In2GaAs2Sb(10-10) (P-3m1), 3.4 Å film by PBEsol -> density of states N(E) averaged over approximately E_F ± 0.2 eV 0.681 states/eV per atom
Mg5HfAu6(100) (C2/m), 13.9 Å film by HSE06 -> density of states N(E) averaged over approximately E_F ± 0.2 eV 0.310 states/eV per atom
HfMnIrRh(110) (F-43m), 4.4 Å film by PBEsol -> density of states N(E) averaged over approximately E_F ± 0.2 eV 0.774 states/eV per atom, spin polarisation near the Fermi level 12.04 %, maximum site-projected spin moment 3.723 μ_B
Ti2ZnAl3, slab cut parallel to the (100) plane, about 8 Å thick (on the ordered crystal's own axes), with In for the outermost Al by HSE06 -> density of states N(E) averaged over approximately E_F ± 0.2 eV 0.413 states/eV per atom
YRhBi2 (P4/nmm) by LDA -> density of states N(E) averaged over approximately E_F ± 0.2 eV 0.697 states/eV per atom
RhAl6Ge2(10-10) (P-62m), 11.6 Å film by HSE06 -> density of states N(E) averaged over approximately E_F ± 0.2 eV 0.248 states/eV per atom
IrIn3 (Pnma), (010) surface, 4.2 Å film by PBEsol -> density of states N(E) averaged over approximately E_F ± 0.2 eV 0.761 states/eV per atom
Ni8N (Fm-3m) by r2SCAN -> density of states N(E) averaged over approximately E_F ± 0.2 eV 1.157 states/eV per atom, spin polarisation near the Fermi level -50.01 %, maximum site-projected spin moment 0.829 μ_B
Y2GaSi2(100) (Immm), 6.0 Å film by PBEsol -> density of states N(E) averaged over approximately E_F ± 0.2 eV 0.718 states/eV per atom
Pt2Ni3Al5(110) (P2/m), 5.4 Å film by HSE06 -> density of states N(E) averaged over approximately E_F ± 0.2 eV 0.343 states/eV per atom
MgScAu2 (P63/mmc) by HSEsol -> density of states N(E) averaged over approximately E_F ± 0.2 eV 0.509 states/eV per atom
MgLaCu2, slab cut parallel to the (10-10) plane, about 8 Å thick, with Au for the outermost Cu by LDA -> density of states N(E) averaged over approximately E_F ± 0.2 eV 0.643 states/eV per atom
In2Au2Sn (P21/m), (010) surface, 9.4 Å film by HSE06 (remark: doubtful) -> density of states N(E) averaged over approximately E_F ± 0.2 eV 0.425 states/eV per atom
CePd2Si2, slab cut parallel to the (100) plane, about 8 Å thick, with Ca for the outermost Ce by r2SCAN -> density of states N(E) averaged over approximately E_F ± 0.2 eV 0.625 states/eV per atom
Co2Al3 (R-3m) by r2SCAN -> density of states N(E) averaged over approximately E_F ± 0.2 eV 0.585 states/eV per atom, spin polarisation near the Fermi level -47.87 %, maximum site-projected spin moment 1.089 μ_B
VPd3 (Pm-3m) by BEEF-vdW -> density of states N(E) averaged over approximately E_F ± 0.2 eV 1.222 states/eV per atom, mean Fermi speed 2.150 10⁵ m/s, spin polarisation near the Fermi level 87.48 %, maximum site-projected spin moment 1.420 μ_B
HfTi2Sb, slab cut parallel to the (001) plane, about 8 Å thick (on the ordered crystal's own axes), with Ta for the outermost Ti by HSE06 -> density of states N(E) averaged over approximately E_F ± 0.2 eV 0.630 states/eV per atom
CuIn (P6/mmm), (10-10) surface, 10.7 Å film by PBEsol (remark: doubtful) -> density of states N(E) averaged over approximately E_F ± 0.2 eV 0.425 states/eV per atom
Ti3V2C5 (C2/m), (010) surface, 4.2 Å film by r2SCAN -> density of states N(E) averaged over approximately E_F ± 0.2 eV 0.447 states/eV per atom
Au5Ag4Ge (P4/mmm), (101) surface, 5.7 Å film by r2SCAN -> density of states N(E) averaged over approximately E_F ± 0.2 eV 0.262 states/eV per atom
Fe2PtNi(100) (I4/mmm), 7.3 Å film by BEEF-vdW -> density of states N(E) averaged over approximately E_F ± 0.2 eV 1.065 states/eV per atom, spin polarisation near the Fermi level -66.02 %, maximum site-projected spin moment 3.044 μ_B
Nb5In2 (C2/m) by optB88-vdW -> density of states N(E) averaged over approximately E_F ± 0.2 eV 0.910 states/eV per atom
TaW6 (I4/mmm), (101) surface, 9.4 Å film by PBEsol -> density of states N(E) averaged over approximately E_F ± 0.2 eV 0.892 states/eV per atom
Sc5CoNi4(110) (P4/mmm), 4.4 Å film by HSE06 -> density of states N(E) averaged over approximately E_F ± 0.2 eV 0.518 states/eV per atom, spin polarisation near the Fermi level -8.46 %, maximum site-projected spin moment 1.610 μ_B
MgCuP(10-10) (P-62m), 5.4 Å film by PBEsol (remark: doubtful) -> density of states N(E) averaged over approximately E_F ± 0.2 eV 0.325 states/eV per atom
NbTe3 (Cmcm) by mBEEF -> density of states N(E) averaged over approximately E_F ± 0.2 eV 0.426 states/eV per atom
Heusler TiPd2Sn(110) (Fm-3m), 9.0 Å film by HSE06 -> density of states N(E) averaged over approximately E_F ± 0.2 eV 0.563 states/eV per atom
Ca3AuIn3Ge2(10-10) (P-62m), 12.7 Å film by HSE06 -> density of states N(E) averaged over approximately E_F ± 0.2 eV 0.256 states/eV per atom
CoAg3Zn4 (P4/mmm), (110) surface, 4.0 Å film by HSE06 -> density of states N(E) averaged over approximately E_F ± 0.2 eV 0.253 states/eV per atom, spin polarisation near the Fermi level 1.84 %, maximum site-projected spin moment 1.970 μ_B
Zr4NiBi2(101) (I4/mcm), 9.2 Å film by r²SCAN+rVV10 -> density of states N(E) averaged over approximately E_F ± 0.2 eV 0.912 states/eV per atom
V6Mo, slab cut parallel to the (100) plane, about 9 Å thick ({332} on the underlying cubic axes), with Ta for the outermost V by HSE06 -> density of states N(E) averaged over approximately E_F ± 0.2 eV 0.806 states/eV per atom
Ta2AuAl, slab cut parallel to the (110) plane, about 8 Å thick by HSE06 -> density of states N(E) averaged over approximately E_F ± 0.2 eV 0.484 states/eV per atom